* amorphous SiO2 with 4.1 OH/nm², reaction O-[C3H9Si]* + Ta(NtBu)(NMe2)3 → O-Ta(NtBu)(NMe2)2* + [C3H9Si]NMe2 (Ta(NtBu)(NMe2)3 = (tert-butylimido)tris(dimethylamido)tantalum) at a full inhibitor layer of (dimethylamino)trimethylsilane (bound by SiMe3(NMe2) + H* → SiC3H9* + C2H7N; 2.8 per nm²), less one molecule per cell,, 1.45 nm² surface unit cell: rev-vdW-DF2//r2SCAN+rVV10 (remark: not checked against measurements; one patch of a glass that a learned potential made; the slab has a lower form) reaction energy with the products still adsorbed, referenced to the separated reactants 0.98 eV, reaction energy from the separated reactants to the separated products 0.29 eV
* bare Ru(0001), reaction Ru(tmm)(CO)3 → Ru(tmm)(CO)3* (between the inhibitors; Ru(tmm)(CO)3 = tricarbonyl(trimethylenemethane)ruthenium) at a full inhibitor layer of butyl(dimethylamino)dimethylsilane (bound by SiMe2(nBu)(NMe2) → SiC8H20N* + ½ H2; 1.9 per nm²), 1.57 nm² cell: r2SCAN+rVV10 (remark: not checked against measurements; the inhibitors move aside, over an unknown barrier) reaction energy with the products still adsorbed, referenced to the separated reactants -2.10 eV
* Cu2O(100) slab with 5.6 bridge-bonded OH per nm² (native Cu oxide model), reaction O-H* + MoO2(acac)2 → O-MoO2(acac)* + Hacac (MoO2(acac)2 = bis(acetylacetonato)dioxomolybdenum), 1.43 nm² surface unit cell: HSE06-D3(BJ)//r2SCAN+rVV10 (remark: not checked against measurements; a structure isn't fully relaxed) reaction energy with the products still adsorbed, referenced to the separated reactants -1.01 eV, byproduct desorption energy, E_des 0.07 eV
* clean (100) surface of TiN, reaction 2 PC6H6O3* → PC6H6O2* + PC6H5O3* + HO* at a full inhibitor layer of phenylphosphonic acid (bound by PhPO3H2 → PC6H6O3* + ½ H2; 4.5 per nm²), 1.78 nm² surface unit cell: RPBE//r2SCAN+rVV10 (remark: r2SCAN+rVV10 missed its lab check on layers' densities and losses; other bonds change too; the products may lie far above their lowest places) reaction energy excluding product desorption 1.38 eV
* Si(100)-(2×1), with one OH and one H on each dimer, and every OH on the same side of the row, reaction O-H* + Hf(MeCp)2Me(OMe) → O-Hf(MeCp)2Me* + MeOH (Hf(MeCp)2Me(OMe) = methoxo(methyl)bis(methylcyclopentadienyl)hafnium), 1.18 nm² cell: rev-vdW-DF2//r2SCAN+rVV10 (remark: not checked against measurements) reaction energy with the products still adsorbed, referenced to the separated reactants -1.12 eV, reaction energy from the separated reactants to the separated products -0.44 eV, byproduct desorption energy, E_des 0.68 eV
* hydroxyl-covered (-111) face of monoclinic-phase HfO2 with 2.3 singly coordinated and 2.3 bridging OH species per nm², reaction O-[C3H9Si]* + HfCl4 → O-HfCl3* + [C3H9Si]Cl at a full inhibitor layer of (dimethylamino)trimethylsilane (bound by SiMe3(NMe2) + H* → SiC3H9* + C2H7N; 3.1 per nm²), 1.31 nm² surface unit cell: rev-vdW-DF2//r2SCAN+rVV10 (remark: not checked against measurements) reaction energy from the separated reactants to the separated products -0.48 eV
* W (110), bare, reaction WCl5 → WCl4* + Cl* at a full inhibitor layer of aniline (bound by aniline → C6H6N* + ½ H2; 2.7 per nm²), less one molecule per cell,, 1.48 nm² surface unit cell: optB88-vdW//r2SCAN+rVV10 (remark: not checked against measurements) reaction energy with the products still adsorbed, referenced to the separated reactants -4.48 eV
* β-Si3N4(0001) with 6.0 OH and 6.0 NH per nm², carrying the product of O-H* + RuCp2 → O-Ru(C5H5)* + CpH, reaction Ru(C5H5)* + H2 → RuH(C5H5)* + H* (with that H on an atom that held the fragment), 1.50 nm² surface unit cell: rev-vdW-DF2//r2SCAN+rVV10 (remark: not checked against measurements; the slab has a lower form) reaction energy with the products still adsorbed and the surface annealed, referenced to the separated reactants -0.04 eV
* Cu (111), bare, reaction CoCp(CO)2 → Co(CO)2* + C5H5* (CoCp(CO)2 = dicarbonyl(cyclopentadienyl)cobalt) at a full inhibitor layer of aniline (bound by aniline → C6H6N* + ½ H2; 5.4 per nm²), less one molecule per cell,, 1.48 nm² surface unit cell: optB88-vdW//r2SCAN+rVV10 (remark: not checked against measurements; a product has no bond to the surface, and might desorb; the inhibitors move aside, over an unknown barrier) reaction energy with the products still adsorbed, referenced to the separated reactants 1.69 eV
* amorphous Al2O3 with 7.2 OH/nm², reaction O-H* + MoO2Cl2 → O-MoO2Cl* + HCl at a full inhibitor layer of butylsilane (bound by SiH3(nBu) + H* → SiC4H11* + H2; 2.7 per nm²), less one molecule per cell,, 1.11 nm² surface unit cell: r2SCAN+rVV10 (remark: not checked against measurements; one patch of a glass that a learned potential made; the slab has a lower form) reaction energy with the products still adsorbed, referenced to the separated reactants -0.59 eV
* amorphous MoO3 with 4.1 OH/nm² (model of the native oxide on Mo), reaction Ru(EtCp)2 → C14H17Ru* + H* (by C-H scission; Ru(EtCp)2 = bis(ethylcyclopentadienyl)ruthenium) at a full inhibitor layer of 3-hexyne (bound by hexyne + H* → C6H11*; 2.7 per nm²), 1.46 nm² surface unit cell: HSE06-D3(BJ)//r2SCAN+rVV10 (remark: not checked against measurements; one patch of a glass that a learned potential made) reaction energy with the products still adsorbed, referenced to the separated reactants -0.30 eV
* bare Mo(110), reaction Ru(cymene)(chd) → C16H21Ru* + H* (by C-H scission; Ru(cymene)(chd) = (1,3-cyclohexadiene)(p-cymene)ruthenium), 1.12 nm² cell: rev-vdW-DF2//r2SCAN+rVV10 (remark: not checked against measurements) reaction energy with the products still adsorbed, referenced to the separated reactants -3.46 eV